Simulation summary

r2SCAN meta-GGA gives an O vacancy holding one H (charge +1) in amorphous indium gallium zinc oxide with an atomic ratio of In:Ga:Zn = 10:1:1 (remark: not checked against measurements; a learned potential made the glass; with the core hole its sign may differ; some sites aren't minima in HSE06) a scatter (1σ) of the initial-state O 1s binding-energy shift (among 21 sites, each averaged over the O within 4 Å of the defect, relative to the same atoms without it) of 0.07 eV. DD-r2SCAN predicts that the niobium–tin complex (Nb_Hf–Sn_Hf) in monoclinic HfO2 (lowest-energy structure taken separately for each charge) (remark: the supercell may bias an open shell's anisotropy; not checked against measurements) has a lowest principal value of the elastic dipole (positive if it expands the crystal) (charge 0) of -4.3 eV, a middle principal value of the elastic dipole (positive if it expands the crystal) (charge 0) of -2.9 eV and a highest principal value of the elastic dipole (positive if it expands the crystal) (charge 0) of 0.3 eV. binary-encounter-Bethe (BEB) theory on Hartree-Fock orbitals with an ωB97M-V threshold gives gaseous GaCl3(NH3) (name: amminetrichlorogallium) (remark: this method missed its lab check) a peak total electron-impact ionization cross section of 14.6 Å². HSE06 on r2SCAN geometries predicts that a Zn atom (bonded to 4 O; 3.68 Å from the defect) at interstitial H (charge -1; as a hydroxyl; nearest metals In at 2.6 Å, Ga at 2.6 Å, In at 2.6 Å, In at 2.6 Å and Ga at 2.9 Å) in amorphous In-Ga-Zn oxide (In:Ga:Zn = 3:2:1) (remark: such values missed their lab check; a learned potential made the glass; it may ionize in a larger cell; metals trap two of the electrons, and in HSE06 such forms are almost never as stable as charge +1) has a quadrupole coupling C_Q of ⁶⁷Zn of 18.7 MHz. HSE06 hybrid DFT gives the titanium–fluorine complex (Ti_Zr–F_i) in baddeleyite (O2Zr) (lowest-energy structure taken separately for each charge) (remark: not checked against measurements) a lowest principal value of the elastic dipole (positive if it expands the crystal) (charge -1, Fermi level at the valence band top) of -6.9 eV, a middle principal value of the elastic dipole (positive if it expands the crystal) (charge -1, Fermi level at the valence band top) of -3.8 eV and a highest principal value of the elastic dipole (positive if it expands the crystal) (charge -1, Fermi level at the valence band top) of -1.6 eV. HSE06 on r2SCAN geometries gives a Zn atom (bonded to 4 O; to 5 O without the defect; 3.34 Å from the defect) at an O vacancy holding two H (charge 0; as two H on metals; the missing O was bonded to 3 Ga; nearest metals Ga at 2.1 Å, Ga at 2.3 Å, Ga at 2.9 Å, Zn at 3.0 Å and Ga at 3.2 Å) in amorphous indium gallium zinc oxide with an atomic ratio of In:Ga:Zn = 1:4:1 (remark: such values missed their lab check; a learned potential made the glass; includes a lasting rearrangement of the glass) a quadrupole coupling C_Q of ⁶⁷Zn of -18.5 MHz. optB88-vdW//rev-vdW-DF2 predicts that cyclo[CH(CH3)CH2CH2CH2CH2]* + * → cyclo[C(CH3)CH2CH2CH2CH2]* + H* on Al-terminated ZrAl3(110) in the D0_23 structure (remark: the same calculation in rev-vdW-DF2 missed its lab check) has an activation barrier from the adsorbed reactant of 1.45 eV and an energy of the transition state relative to the gas-phase reactant of 0.87 eV. rev-vdW-DF2 gives Al(CH3)2 adsorbed on Al/Rh-terminated RhAl(110) precovered with 9.9 Al per nm² (1.01 nm² cell) a shortest bond from adsorbate Al to surface Rh of 2.62 Å, a shortest bond from adsorbate Al to surface Al of 2.85 Å, a shortest bond from adsorbate C to surface Al of 2.55 Å, a longest Al-C bond length within the adsorbate of 2.06 Å and a longest C-H bond length within the adsorbate of 1.12 Å. TASK predicts that an O vacancy with added 2 H near the interface of Si4O5N2 on Si(001) (0.6 Å into the Si from interface 2) (remark: one site in one model; a metastable level in HSE06; the same calculation in HSE06 missed its lab check) has a transition level above valence band of Si (+2/+1) of 0.29 eV. r2SCAN+rVV10 predicts that interstitial O near the interface of amorphous HfO2 on monolayer WS2 (0.1 Å into the monolayer WS2 from interface 1, bonded to 1 S at charge 0, bonded to 1 H + 1 Hf at charge -2) (remark: one site in one model; a metastable level in HSE06; the same calculation in HSE06 missed its lab check) has a transition level above valence band of monolayer WS2 (0/-1) of 1.59 eV. RPBE at r2SCAN's lattice predicts that Si on Y's site next to a vacancy of O in cubic Y2O3 (Ia-3) (charge -1, C1 symmetry) has a mean distance from Si to 2 O neighbours (for the defect's Si) of 1.742 Å. ωB97M-V/SMD//B3LYP-D4 predicts that Si–O bond cleavage in Si(OH)3-OGa(OH)2(H2O) (gallium silicate cluster model) by HF with H3O⁺ in aqueous solution (associative route in 1 M pre-associated etchant with 3 extra explicit solvent waters) (remark: this method missed its lab check; the change with temperature is unreliable; the metal has fewer neighbors than in many solids, so may react far more easily than its film; the metal may hold too few waters; forms with a further bridge, which can be much lower, were left out) has a log10 of the Eyring rate per bond in s⁻¹ (80 °C, 1 mol/L of preassociated etchant) of 4.4. HISS predicts that yttrium incorporated on the germanium sublattice in hexagonal GeO2 (μ_tot(q = 0) = 1 μB, μ_tot(q = -1) = 0 μB) (remark: the same atoms are lower as another defect) has a mass-weighted displacement ΔQ between the charge states (0/-1) of 8.98 amu^½ Å and a largest displacement of an atom between the charge states (0/-1) of 0.79 Å. PBEsol on HSE06 geometries predicts that the arsenic–boron complex (As_Si–B_C) in 4H-CSi (No. 186) (4H polytype, charge +1, spin 1/2, on the quasi-cubic site of C and the quasi-cubic site of Si, about C1 symmetry, nucleus: As with 3 C at 1.93 Å and 1 B at 1.94 Å, part of the defect, 1.94 Å from the atom with the most spin) (remark: probably depends on the cell's size; the isotropic part lacks core polarization; in a test radical the isotropic part was over 25% off the all-electron value) has an isotropic ⁷⁵As hyperfine coupling a of -28.4 MHz and an axial ⁷⁵As hyperfine coupling b (A∥ = a + 2b) of -1.04 MHz. r2SCAN+rVV10 predicts that the band of the scissor of NH2 bonded to Ga (4 modes per cell) at the reacting site before the step N-H* + HfCl4 → N-HfCl3* + HCl on GaN(10-10) with 1 ML NH2 atop surface Ga and 1 ML H atop surface N (one per site) (1.0 nm² per periodic cell) has a harmonic wavenumber of the band's lowest mode of 1557 cm-1 and a harmonic wavenumber of the band's highest mode of 1594 cm-1. DD-PBE0 on HSE06 geometries gives the aluminum–strontium complex (Al_La–Sr_La) in hexagonal La2O3 (charge 0, spin 1/2, about C1 symmetry, nucleus: La with 7 O at 2.33 to 2.70 Å, 2.63 Å from the atom with the most spin) (remark: a lower, rearranged state exists; the isotropic part lacks core polarization) an isotropic ¹³⁹La hyperfine coupling a of 7.33 MHz and an axial ¹³⁹La hyperfine coupling b (A∥ = a + 2b) of 27.0 MHz. binary-encounter-Bethe (BEB) theory on G0W0 levels//ωB97X-D3(BJ) predicts that gaseous VO(OH)2 (name: dihydroxooxovanadium) (remark: not checked against measurements) has an electron-impact ionization rate coefficient (Maxwellian electrons, kT = 2 eV) of 1.3e-16 m³/s, an electron-impact ionization rate coefficient (Maxwellian electrons, kT = 3 eV) of 1.3e-15 m³/s, an electron-impact ionization rate coefficient (Maxwellian electrons, kT = 5 eV) of 9.5e-15 m³/s and an electron-impact ionization rate coefficient (Maxwellian electrons, kT = 10 eV) of 5.4e-14 m³/s. harmonic transition-state theory on RPBE//rev-vdW-DF2 gives the decomposition of surface-bound NH2NH to surface-bound NHNH and hydrogen adatom on Rh(100) a log10 of the forward rate constant in s⁻¹ (200 °C) of 6.8, a log10 of the forward rate constant in s⁻¹ (300 °C) of 7.9, a log10 of the forward rate constant in s⁻¹ (400 °C) of 8.7 and a log10 of the backward rate constant in s⁻¹ (300 °C, per site at unit coverages) of 1.0. r2SCAN meta-GGA gives Br trapped at a vacancy of Si in Mo3Si (Pm-3n) (Br next to 12 Mo) a shortest Br-Mo distance of 2.79 Å and a distance of Br from the nearest ideal Si site (a vacated one) of 0.00 Å. harmonic transition-state theory on RPBE//rev-vdW-DF2 gives the reaction Co(CO)3(NO)* → Co(CO)2(NO)* + CO* on the Al/Co termination of CoAl(110) precovered by C2H5 at 3.3 per nm² (slab cell with a surface area of 0.91 nm²) (remark: the saddle has no imaginary mode on a rigid slab; may be too fast, as any rise to the separated fragments isn't counted; further bonds break past the saddle) a log10 of the forward rate constant in s⁻¹ (200 °C) of 9.7, a log10 of the forward rate constant in s⁻¹ (300 °C) of 10.2, a log10 of the forward rate constant in s⁻¹ (400 °C) of 10.5 and a log10 of the reaction probability per collision from the gas (300 °C, if the layer doesn't block it) of -0.7. HSE06 (partly with r2SCAN force constants) + T-matrix and Boltzmann transport predicts that interstitial ruthenium in AlN (charge +2, defect conc. 1E20 cm-3, w/o free-carrier scattering) (remark: the same calculation in r2SCAN missed its lab check on dopants that give free carriers; the defect's scattering is probably a little low) has a mean phonon-defect scattering rate from the force-constant change alone (2 THz) of 0.34 ns⁻¹, a mean phonon-defect scattering rate from the force-constant change alone (3 THz) of 1.7 ns⁻¹, a mean phonon-defect scattering rate from the force-constant change alone (4 THz) of 5.6 ns⁻¹, a mean phonon-defect scattering rate from the force-constant change alone (6 THz) of 140 ns⁻¹, a mean phonon-defect scattering rate from the force-constant change alone (8 THz) of 140 ns⁻¹ and a mean phonon-defect scattering rate from the force-constant change alone (12 THz) of 180 ns⁻¹. DD-PBE0 on HSE06 geometries predicts that Se on P's site next to a vacancy of P in zinc-blende InP (F-43m) (charge +1, spin 1/2, about C1 symmetry, nucleus: Se with 4 In at 2.67 to 3.10 Å, part of the defect, 6.17 Å from the atom with the most spin) (remark: this charge is never the stable one) has a net spin on the atom (in its Voronoi cell) of 0.017 electrons. r2SCAN on r2SCAN+rVV10 geometries gives a C atom (in a molecule with no bond to the surface; bonded to 3 H and C) of intact adsorbed butanal on TMS-functionalized α-cristobalite SiO2(101) with 2.4 O-TMS and 2.4 OH per nm² (adsorbed at an areal density of 0.61/nm²) (remark: one of several forms of this termination; at best metastable, as a reacted form is lower) a Bader charge of C (ground state) of 0.07 e, a Bader charge of C (with the core hole, counting its charge) of -1.09 e and an adsorbate's gain of Bader electrons with the core hole (which overstates the charge transfer) of 0.06. PBEsol ΔSCF on r2SCAN+rVV10 geometries gives an F atom (in C4F5; bonded to C; one of 4 alike) of reacted hexafluorobutadiene (split into C4F5 (on Ti) and F (on Ti)) on bare TiN(100) (coverage 0.86 per nm²) (remark: not checked against measurements; other products may be lower; the hole is probably overscreened in this small cell; a charge-transfer final state, so the main line may lie higher) a core-level F 1s binding-energy shift (relative to F bonded to C in gaseous C4F6, F-C 1.31 Å, after adding the adsorbate-free surface's work function) of -3.33 eV. r2SCAN molecular dynamics predicts that one impact of a neutral 25 eV He atom on rearranged amorphous Si3N4 with F and NH (θ = 0°, impact point 0.1 Å from the uppermost Si atom, impact parameter 0.69 Å to an F at +0.6 Å and 0.10 Å to an Si at −0.8 Å relative to the top, T_s = 0 K, depth positive below the highest host atom, negative above) (remark: one trajectory, not a mean; a learned potential made the glass) has a kinetic energy of the slab (at 0.4 fs) of 0.00 eV, a kinetic energy of the slab (at 2.2 fs) of 0.00 eV, a kinetic energy of the slab (at 4.1 fs) of 0.00 eV, a kinetic energy of the slab (at 6.1 fs) of 0.27 eV, a kinetic energy of the slab (at 7.1 fs) of 1.11 eV and a kinetic energy of the slab (at 8.7 fs) of 3.48 eV. LAK on r2SCAN geometries predicts that an In atom (bonded to 4 O; 3.21 Å from the defect) at an O vacancy (charge 0; the missing O was bonded to 2 In and 1 Ga; nearest metals In at 1.6 Å, Ga at 1.6 Å, In at 2.3 Å, In at 3.2 Å and Ga at 3.5 Å) in amorphous In-Ga oxide (In:Ga = 3:1) (remark: such values missed their lab check, which had only other elements; a learned potential made the glass) has a quadrupole coupling C_Q of ¹¹⁵In of -206 MHz. r2SCAN+rVV10 predicts that the reaction S-S + HBr → S-Br + H-S of one molecule with one S-S bond in GeS2 glass (at one 2.06 Å bond picked for a low product, with the attacked S bonded to 1 S and 1 Ge, and the leaving S to 1 S and 1 Ge at an angle of 114° to the bond) (remark: barely checked against measurements; a learned potential made the glass; probably about 0.2 eV too low, to judge by coupled cluster on molecules) has a transition-state energy (relative to the free gas and the empty glass) of 1.26 eV and an activation barrier (from the molecule's lowest state beside the bond) of 1.76 eV. HSE06 on r2SCAN geometries gives a Zn atom (neighbours O at 1.91, 1.96 and 2.07 Å; H at 1.60 Å; nearest metal Zn at 2.82 Å; 1.6 Å from the defect) at an O vacancy with one H 2.3 Å away (charge -1; as H on metal; the missing O was bonded to 1 In and 3 Zn; the metals nearest to the vacant site are In at 1.5 Å, Zn at 1.7 Å, Zn at 1.9 Å, Zn at 2.4 Å and Zn at 3.4 Å) in amorphous In-Zn mixed oxide with a molar In-to-Zn ratio of 1:1 (remark: such values missed their lab check; a learned potential made the glass; it may ionize in a larger cell; metals trap two of the electrons, and in HSE06 such forms are almost never as stable as charge +1; the sign means little, as η is near 1) a quadrupole coupling C_Q of ⁶⁷Zn of 23.4 MHz and a field-gradient asymmetry η of 0.93. r2SCAN+rVV10 gives the reaction Si-O + H2 → Si-H + H-O of one molecule with one Si-O bond in Hf2Si2O5N2 glass (at one 1.59 Å bond picked as typical, with the attacked Si bonded to 2 O and 2 N, and the leaving O to 1 Si and 1 Hf at an angle of 171° to the bond) (remark: this method missed its lab check on reaction energies; a learned potential made the glass; the search is unsure in glasses with a metal; the attacked bond doesn't fully break) a reaction energy (from the free gas and the empty glass, negative if favourable) of 1.27 eV. transition-state theory with Eckart tunneling on CCSD(T)//ωB97X-D3(BJ) gives the protolytic ligand exchange Al(CH3CH(CH3)O)(CH3)2 + HBr → Al(CH3CH(CH3)O)(CH3)Br + CH4 in the gas phase (remark: the same calculation in ωB97M-V missed its lab check on rates; its basis overbinds saddles with such heavy atoms, so the barrier is probably too low) a log10 of the rate constant in cm³ molecule⁻¹ s⁻¹ (100 °C, high-pressure limit) of -15.8, a log10 of the rate constant in cm³ molecule⁻¹ s⁻¹ (200 °C, high-pressure limit) of -15.4, a log10 of the rate constant in cm³ molecule⁻¹ s⁻¹ (300 °C, high-pressure limit) of -15.0 and a log10 of the rate constant in cm³ molecule⁻¹ s⁻¹ (400 °C, high-pressure limit) of -14.8. harmonic transition-state theory on r2SCAN+rVV10//rev-vdW-DF2 predicts that the reaction WH2Cp2* + H* → WH2(Cp)* + CpH* on W(110) (remark: the same calculation in rev-vdW-DF2 missed its lab check on barriers; an adsorbate's ring lies on the surface, and has nearly left its metal; the saddle is only one stage's, and another may be higher; the barrier may be far too high, as the path may not begin at the reactant's lowest pose; DFT didn't follow the whole path) has a log10 of the forward rate constant in s⁻¹ (200 °C, per site at unit coverages) of -4.3, a log10 of the forward rate constant in s⁻¹ (300 °C, per site at unit coverages) of -1.3 and a log10 of the forward rate constant in s⁻¹ (400 °C, per site at unit coverages) of 0.8. binary-encounter-Bethe (BEB) theory on G0W0 levels//ωB97X-D3(BJ) predicts that gaseous WO(NH2)2 (name: diamidooxotungsten) (remark: not checked against measurements) has a peak total electron-impact ionization cross section of 13.2 Å² and an electron energy at the peak of the ionization cross section of 74 eV.